Computed values

transition-state theory on PBEsol with r2SCAN+rVV10's prefactor gives Ru/Ru(0001), single adatom (remark: the same calculation in r2SCAN+rVV10 missed its lab check on barriers; functionals disagree on its spin) a site-to-site jump frequency per path along the easiest direction at 25 °C of 460 s⁻¹, a site-to-site jump frequency per path along the easiest direction at 100 °C of 43000 s⁻¹, a site-to-site jump frequency per path along the easiest direction at 250 °C of 7.8e+06 s⁻¹ and a site-to-site jump frequency per path along the easiest direction at 400 °C of 1.4e+08 s⁻¹.
BEEF-vdW on rev-vdW-DF2 geometries gives an ordered monolayer of the amine C6H7N (R-NH2 → RNH2*, R = phenyl) on clean molybdenum (110) surface (4.77 molecules/nm², 2 per cell) (remark: not checked against measurements) a per-molecule reaction energy ΔE<sub>r</sub> (from the uncoated surface and gaseous reactant, ΔE<sub>r</sub> < 0 favorable) of -0.61 eV and a work function of the surface without the monolayer of 4.80 eV.
PBE0-D3(BJ) on r2SCAN+rVV10 geometries gives the reaction Si-N + NH3 → Si-NH2 + H-N of one molecule with one Si-N bond in Si<sub>4</sub>O<sub>5</sub>N<sub>2</sub> in the amorphous state (for one typical Si–N bond of length 1.76 Å, Si bound to 3 O and 1 N, departing N bound to 3 Si, Si–N–Si angles of 111° and 119° to this bond) (remark: a learned potential made the glass; a higher saddle may lie on the way) a calculated zone-center band gap of the transition-state supercell of 5.79 eV.
DD-r2SCAN predicts that N on O's site in anatase TiO2 (space group I41/amd) (in its lowest form at each charge) (remark: not checked against measurements) has a V<sub>rel</sub> (q = -1, E<sub>F</sub> = VBM) of 1.7 Å^3, a ΔV<sub>rel</sub> (q = -1, E<sub>F</sub> = E<sub>C</sub>) of 1.9 Å^3, a slope of defect formation energy vs. (001) biaxial tensile strain, charge state -1, Fermi level at VBM of -83 meV/%, a strain derivative of the defect formation energy for uniaxial stress along [100] (tensile strain positive), charge state -1, E<sub>F</sub> at the VBM, minimum over defect orientations of -55 meV/% and a max. dE_f/dε over orientations (uniaxial stress ∥ [100], tensile ε > 0, q = -1, E<sub>F</sub> = E<sub>VBM</sub>) of -11 meV/%.
transition-state theory on optB88-vdW//r2SCAN+rVV10 predicts that the reaction Hf(NMe2)4 → C8H23HfN4* + H* (by C-H scission; Hf(NMe2)4 = tetrakis(dimethylamido)hafnium) at a full inhibitor layer of CF3COOH (bound by CF3COOH → C2O2F3* + ½ H2; 6.1 per nm²), less one molecule per cell, on pristine Cu(111) (1.48 nm² surface unit cell, gas-phase pressure of 10 Pa) (remark: not checked against measurements; assumes that the H is carried off; with estimated vibrations) has a log10(r<sub>net</sub> / s⁻¹) per site at 150 °C, competing reactions neglected of 3.5, a log10(r<sub>net</sub> / s⁻¹) per site at 250 °C, competing reactions neglected of 1.9 and a log10(r<sub>net</sub> / s⁻¹) per site at 350 °C, competing reactions neglected of 0.8.
r²SCAN predicts that t-Hf<sub>0.75</sub>Zr<sub>0.25</sub>O<sub>2</sub>:Ba (P42/nmc) with 3.12% Ba on the cation sublattice and 1.56% charge-compensating V_O on the O sublattice (cell and ions relaxed to zero stress, single Hf<sub>23</sub>Zr<sub>8</sub>BaO<sub>63</sub> SQS cell) (remark: not checked against measurements; the tetragonal cell is distorted, and is tetragonal only on average) has an ε<sub>∞</sub> (mean) of 4.81.
scalar-relativistic r2SCAN gives the isolated neutral Br–Hg diatomic system (lowest state found, V(r)/(Z_1Z_2e²/4πε_0r)) (remark: not checked against measurements) a screening function φ(0.35 Å) of 0.0832, a screening function φ(0.4 Å) of 0.0656, a screening function φ(0.45 Å) of 0.0521, a screening function φ(0.5 Å) of 0.0412, a screening function φ(0.6 Å) of 0.0264 and a screening function φ(0.7 Å) of 0.0178.
ωB97M-V//PBE0-D3(BJ) predicts that the gas-phase reaction ZnHI → ZnH + I has a BDE_298 of 324.6 kJ mol⁻¹, a reaction Gibbs energy, Δ<sub>r</sub>G, at T = 298 K and p = 1 bar of 289 kJ mol⁻¹, a reaction Gibbs energy, Δ<sub>r</sub>G, at T = 500 K and p = 1 bar of 264 kJ mol⁻¹ and a reaction Gibbs energy, Δ<sub>r</sub>G, at T = 700 K and p = 1 bar of 240 kJ mol⁻¹.
r2SCAN+rVV10//rev-vdW-DF2 predicts that the dissociation step Br<sub>2</sub>* → 2Br* on the Si-terminated t-MoSi<sub>2</sub>(112) surface (remark: not checked against measurements) has an energy of reaction with all species adsorbed separately of -2.83 eV.
CCSD(T)//ωB97X-D3(BJ) predicts that the gas-phase dissociative ionization e⁻ + POF → PO + F⁺ + 2 e⁻ (remark: not checked against measurements) has a thermochemical onset at 0 K of 22.91 eV.
r²SCAN predicts that an O atom (neighbours Ga at 1.86 Å (which has 4 O), Ga at 1.90 Å (5 O), Ga at 2.04 Å (5 O); 3.81 Å from the defect) at an O vacancy (charge 0; the missing O was bonded to 3 Ga; nearest metals Ga at 1.4 Å, Ga at 1.6 Å, Ga at 2.3 Å, Zn at 3.2 Å and Ga at 3.3 Å) in non-crystalline Ga-Zn oxide of metal composition Ga:Zn = 2:1 (remark: not checked against measurements; a learned potential made the glass; with the core hole its sign may differ) has an initial-state O 1s core-level binding energy shift relative to the O average in the defect-free film of -0.04 eV and an initial-state contribution to the O 1s binding energy shift, referenced to the same atom with no defect present of -0.53 eV.
r2SCAN+rVV10 gives monoclinic (P21/c) HfO2 with N on 1.56% of the anion sites and F on 1.56% of the anion sites (supercell of Hf<sub>32</sub>O<sub>62</sub>NF, σ<sub>ij</sub> = 0 for all components) an average Born effective charge of Hf of 5.12 e, an average Born effective charge of O of -2.57 e, an average Born effective charge of N of -3.12 e and an average Born effective charge of F of -1.60 e.